Relaxed structures from a DFT study of an O vacancy near the interface of SiO2 on Si0.5Ge0.5(001) strained to Si

They can include metastable forms and reference structures, such as a clean host or a free molecule. Learned potentials proposed many of the starting structures, and made any amorphous part.

A reaction's end (Ge44H7O68Si89, net moment 1 μB), relaxed in HSE06:
208
Lattice="10.8886 0 0 0 10.8886 0 0.5626 0.159 30.5215" pbc="T T T"
O 2.889 8.177 0.192
O 8.407 2.705 0.303
Si 1.341 1.224 0.739
Si 4.392 4.197 0.696
Si 1.723 7.109 0.655
Si 3.942 9.344 0.696
Si 7.296 1.604 0.822
Si 7.531 7.37 0.782
Si 9.166 9.132 0.752
Si 9.499 3.788 0.898
Si 2.808 5.424 1.938
Si 8.342 5.515 2.015
Ge 5.646 8.236 1.967
Ge 0.148 8.259 1.997
Ge 5.723 2.838 2.097
Si 8.288 10.84 2.127
Si 2.808 10.878 2.067
Ge 0.13 2.608 2.224
Ge 4.226 6.787 3.346
Ge 4.226 1.404 3.389
Si 1.545 4.083 3.429
Si 7.042 4.19 3.499
Ge 9.726 6.809 3.452
Si 1.492 9.559 3.481
Si 6.897 9.566 3.497
Ge 9.622 1.259 3.594
Si 2.898 2.774 4.817
Si 2.885 8.182 4.772
Si 8.314 8.204 4.807
Si 8.326 2.773 4.87
Ge 0.175 5.398 4.867
Ge 5.571 5.449 4.858
Ge 5.541 10.903 4.882
Ge 0.143 10.809 4.967
Ge 1.555 1.389 6.24
Ge 1.576 6.812 6.227
Ge 6.984 6.839 6.238
Si 4.162 9.52 6.232
Ge 6.969 1.397 6.256
Si 4.204 4.091 6.251
Si 9.667 4.071 6.269
Si 9.609 9.482 6.294
Si 2.873 5.419 7.65
Si 8.302 5.41 7.621
Ge 0.149 8.16 7.645
Ge 5.579 8.219 7.64
Si 2.842 10.854 7.633
Ge 0.16 2.744 7.671
Ge 5.585 2.77 7.66
Si 8.287 10.864 7.651
Ge 4.181 1.357 9.016
Si 6.986 4.093 9.049
Ge 9.647 6.762 9.032
Si 1.51 9.524 9.037
Ge 9.634 1.346 9.062
Si 1.55 4.078 9.054
Ge 4.205 6.808 9.057
Si 6.949 9.549 9.056
Si 2.882 2.737 10.44
Ge 11.027 5.373 10.443
Si 2.846 8.203 10.435
Si 8.295 8.164 10.388
Ge 5.549 10.887 10.442
Si 8.299 2.751 10.454
Ge 5.6 5.407 10.456
Ge 11.022 10.832 10.462
Ge 1.554 1.344 11.838
Si 4.219 4.062 11.848
Ge 1.532 6.772 11.822
Ge 7 6.799 11.849
Si 9.594 9.474 11.802
Si 4.156 9.564 11.831
Ge 6.914 1.4 11.858
Si 9.653 4.053 11.861
Si 8.222 10.802 13.147
Ge 11.049 2.708 13.236
Si 2.894 5.398 13.217
Ge 10.952 8.102 13.188
Ge 5.563 8.224 13.159
Si 8.329 5.393 13.258
Si 2.853 10.868 13.297
Ge 5.552 2.778 13.35
Ge 9.597 1.239 14.498
Si 1.452 9.427 14.533
Si 1.575 4.056 14.604
Ge 4.233 6.839 14.581
Si 6.899 9.524 14.603
Si 7.01 4.126 14.713
Ge 9.631 6.752 14.721
Ge 4.16 1.369 14.787
Si 10.923 10.688 15.838
Si 2.789 8.151 15.949
Si 8.354 2.642 15.957
Ge 11.119 5.357 16.045
Ge 5.772 5.685 16.047
Si 8.236 8.217 15.998
Ge 5.603 10.841 16.118
Si 2.994 2.967 16.159
O 1.078 0.796 16.606
Si 10.094 3.567 17.201
Si 4.198 4.567 17.29
Si 3.979 9.577 17.339
Si 9.41 9.703 17.306
Si 7.291 1.104 17.363
Si 1.813 6.548 17.354
Ge 6.893 7.165 17.648
Si 0.807 1.963 17.693
O 2.293 2.621 17.652
O 3.05 5.603 17.86
O 8.4 10.884 17.854
H 3.076 10.543 18.019
O 4.971 3.889 18.547
H 9.755 3.967 18.577
O 9.969 8.898 18.619
O 6.723 1.888 18.672
O 1.087 7.159 18.674
Si 5.34 8.53 18.872
O 11.226 1.244 19.059
O 7.557 4.353 19.092
Si 6.303 3.333 19.259
Si 7.979 5.912 19.373
O 9.558 6.353 19.355
Si 10.598 7.609 19.377
O 5.978 9.807 19.706
O 4.741 7.527 20.027
Si 10.951 1.215 20.644
O 5.897 3.141 20.799
O 7.504 6.137 20.895
O 10.982 8.076 20.877
O 9.364 1.175 21.018
O 4.697 0.814 21.189
O 0.726 2.547 21.237
Si 5.662 10.412 21.181
O 0.694 10.71 21.195
O 3.314 2.995 21.456
Si 4.573 7.688 21.636
Si 4.772 2.362 21.66
Si 10.907 9.38 21.831
O 7.051 10.896 21.827
O 1.627 4.938 21.955
O 3.06 7.262 22.013
O 4.912 9.233 22.012
Si 8.608 0.229 22.108
Si 1.855 3.321 22.082
O 9.333 9.674 22.083
Si 7.044 6.052 22.436
O 5.582 6.744 22.471
Si 2.355 6.072 22.852
O 6.985 4.562 23.085
O 5.262 2.521 23.194
H 8.007 6.832 23.22
O 0.749 9.109 23.233
O 8.779 0.888 23.564
O 1.683 2.773 23.587
O 3.522 5.287 23.648
O 1.341 6.685 23.945
Si 6.236 3.491 24.049
H 2.095 3.228 24.325
Si 0.677 8.065 24.457
O 10.039 7.778 24.848
O 7.257 2.559 24.876
Si 8.155 1.223 25.005
O 5.376 4.311 25.146
Si 3.997 5.137 25.171
Si 8.639 7.37 25.528
O 7.288 10.834 25.523
O 1.44 8.659 25.734
O 2.806 4.265 25.85
O 4.194 6.584 25.843
O 9.382 1.534 26.003
O 8.832 5.899 26.216
O 5.649 8.802 26.245
H 2.844 10.669 26.341
O 8.233 8.56 26.586
Si 7.011 9.633 26.578
O 0.798 2.75 26.662
Si 4.667 7.693 26.921
Si 2.208 9.472 26.899
Si 2.056 3.64 27.132
Si 10.214 2.27 27.162
O 3.362 8.47 27.484
O 9.425 3.626 27.594
Si 9.012 5.195 27.658
O 3.109 2.702 27.909
O 5.274 4.234 27.974
O 1.152 9.931 28.044
O 6.888 10.292 28.041
O 1.612 4.861 28.076
O 5.472 6.89 28.083
O 10.424 1.172 28.341
O 5.354 1.54 28.328
O 7.615 5.318 28.446
O 10.171 6.048 28.424
Si 4.554 2.912 28.585
Si 6.036 5.494 28.673
Si 6.126 0.34 29.095
Si 11.088 10.758 29.059
Si 0.635 5.546 29.155
O 9.971 9.764 29.698
O 1.474 6.732 29.851
H 7.781 7.297 29.878
O 5.077 10.313 29.916
O 7.222 1.026 30.044
O 4.41 3.217 30.166
O 11.054 4.439 30.222
H 2.515 2.299 30.308
O 5.749 5.447 30.271
O 1.025 0.337 30.361
